First-principles data

TiSi2 (Cmcm), Ar trapped at a vacancy of Ti, Ar next to 10 Si and 2 Ti; r²SCAN; shortest Ar-Si interatomic distance 2.61 Å; shortest Ar-Ti interatomic distance 3.29 Å; Ar–vacancy distance (vacancy on the nearest ideal Ti site) 0.07 Å